DFT results

We ran PBEsol+DMFT on TiCo4Al3 in I4/mmm and found that its largest long-lived d-shell local moment in the paramagnetic state is 0.240 μ_B, its largest instantaneous d-electron local moment is 1.580 μ_B and its quasiparticle mass enhancement 1/Z is 1.483. We ran GGA-PBEsol on Na2CaSnSTe3 in Cm (remark: doubtful) and found that its low-frequency dielectric constant is 8.1. When TlSiTe3 in P-31m is calculated with r²SCAN+SOC, the theoretical E_gap is 0.00 eV. We ran r²SCAN on Cd5SSeTe3 in Cm and found that its atomic volume is 31.7 Å^3/atom. We ran r²SCAN+D3(BJ) on GaAlTe2Se in Cmc2_1 and found that its ΔE_f is -0.55 eV per atom. We ran rVV10 on In3GaTe2Se2 in R3m (+0.75% shear deformation between [1-100] and [11-20]) and found that its strain energy E_s is 0.106 meV per atom and its tangential stress is 0.139 GPa. We ran GGA-PBEsol on Al6Si5 in R-3c and found that its minimum optical phonon frequency ω_min at the Γ point (imaginary modes negative) is 59.62 cm⁻¹. When PbTiAlSnO6 in Pm is calculated with GGA-PBEsol (remark: doubtful: the cell and its end members may not have kept one structure), the alloy formation enthalpy from the Amm2 parent compounds PbTi2SnO6 and PbAl2SnO6 is 56.79 meV per atom.